Calculated properties

| formula | system | theory | remark | result |
|---|---|---|---|---|
| Zn₂SiO₄ in non-crystalline form | reaction Si-O + H2O → Si-OH + H-O of one molecule with one Si-O bond, one reaction site chosen for a low transition state: 1.6 Å bond, attacked Si 4-fold coordinated by O, leaving O linked to 1 Si and 1 Zn at 109° from the bond | r2SCAN+rVV10 | a learned potential made the glass; other bonds change too; the highest of 2 saddles | ZPE(TS) − ZPE(free gas) − ZPE(empty glass) 0.09 eV |
| polar orthorhombic (Pca21) ZrO₂ with Sm on 6.25% of the cation sites and compensating vacancies on 1.56% of the O sites | fully relaxed Zr₃₀Sm₂O₆₃ supercell, one special quasi-random structure | LDA | not checked against measurements | ⟨ε_∞⟩ 5.43 |
| O vacancy near the interface of the (001) face of monoclinic ZrO₂ on amorphous SiO₂ | m-ZrO₂, 5.9 Å from interface 1, 3×Zr coordination | HISS | one site in one model; the same calculation in HSE06 missed its lab check | disproportionation energy U_eff for 2 D^q → D^(q+1) + D^(q−1), q = +1 0.55 eV; disproportionation energy U_eff for 2 D^q → D^(q+1) + D^(q−1), q = 0 1.10 eV; disproportionation energy U_eff for 2 D^q → D^(q+1) + D^(q−1), q = -1 0.32 eV |
| gas-phase ion-pair formation e⁻ + AlMe3(NHMe2) → AlMe3⁻ + HNMe2⁺ + e⁻ | - | PBE0-D3(BJ)//ωB97X-D3(BJ) | not checked against measurements | thermodynamic energy threshold E_thr at 0 K 9.20 eV |
| IrCl(CO)₂ + SiH₂Cl₂ → IrH(SiHCl₂)Cl(CO)₂ (gas phase, oxidative addition) | - | collision theory for hard spheres 5 Å across | not checked against measurements; no saddle was found, and the real rate may be far lower; may be far slower at low pressure; a second search found a slower path, over a saddle | upper-bound log₁₀[k_∞(100 °C)/(cm³ molec⁻¹ s⁻¹)] -9.6; upper-bound log₁₀[k_∞(200 °C)/(cm³ molec⁻¹ s⁻¹)] -9.5; upper-bound log₁₀[k_∞(300 °C)/(cm³ molec⁻¹ s⁻¹)] -9.5; upper-bound log₁₀[k_∞(400 °C)/(cm³ molec⁻¹ s⁻¹)] -9.5 |
| parallel bilayer of Bi2Se3 on InSe in AbbA AbCaB stacking | stacking listed bottom to top, anions in uppercase, layers strained to a common in-plane lattice constant | HSE06-D3(BJ) on r2SCAN+rVV10 geometries | not checked against measurements; sensitive to the layer spacing, which this method didn't relax | energy relative to AbbA BcAbC stacking 154.83 meV per unit cell |
| Dy-doped m-Hf₀.₅Zr₀.₅O₂ (P21/c), 18.8 cat% Dy, with 4.69% compensating O vacancies | fully relaxed Hf₁₃Zr₁₃Dy₆O₆₁ supercell, one special quasi-random structure | HSE06 | not checked against measurements; 4f levels left out | calculated band gap (counting any defect levels) 5.30 eV |
| CH₂CHCCH* dissociation to CH₂CHCC* + H* at the (111) surface of molybdenum | - | RPBE//rev-vdW-DF2 | - | activation energy from the adsorbed reactant 0.37 eV; E_TS relative to the gas-phase reactant -2.34 eV |
| a-InGaZnO (In:Ga:Zn = 1:1:4) | O atom (neighbours Zn at 2.01 Å (which has 4 O), Zn at 2.03 Å (4 O), In at 2.14 Å (5 O), In at 2.22 Å (5 O)), pristine, quenched model 1 | r2SCAN | not checked against measurements; a learned potential made the glass | O 1s binding energy shift without final-state effects, relative to the O average in the defect-free film 0.45 eV |
| amorphous In-Ga-Zn oxide (In:Ga:Zn = 1:4:1) | O atom (bonded to 2 Ga and 1 Zn; 2.90 Å from the defect) at interstitial H (charge +1; as a hydroxyl; nearest metals Ga at 2.4 Å, Ga at 2.6 Å, In at 2.6 Å, Ga at 2.8 Å and Ga at 2.9 Å) | r2SCAN | not checked against measurements; a learned potential made the glass; includes a lasting rearrangement of the glass; without the cell's charged background, about 0.2 eV higher per unit of positive charge; with the core hole its sign may differ | O 1s binding energy shift without final-state effects, relative to the O average in the defect-free film 0.31 eV; initial-state oxygen 1s core-electron binding energy minus that of the same atom without the defect 0.03 eV |
| m-HfO₂ | Cu on the Hf site, charge -1, spin 1, about C1 symmetry, nucleus: Hf with 7 O at 2.04 to 2.24 Å, 3.08 Å from the atom with the most spin | DD-PBE0 on HSE06 geometries | hardly checked against measurements for such a metal; the ground state is unsure; the isotropic part lacks core polarization | ¹⁷⁷Hf Fermi contact hyperfine interaction -5.43 MHz; ¹⁷⁷Hf anisotropic hyperfine parameter b (A∥ = a + 2b) 0.30 MHz |
| monoclinic ZrO₂ | N on the O site, charge 0, spin 1/2, on the O site with 3 Zr at a mean 2.09 Å, about C1 symmetry, nucleus: O with 3 Zr at 2.05 to 2.15 Å, 2.83 Å from the atom with the most spin | r2SCAN on HSE06 geometries | this charge is never the stable one; the sign means little, as η is near 1 | ¹⁷O C_Q -0.39 MHz |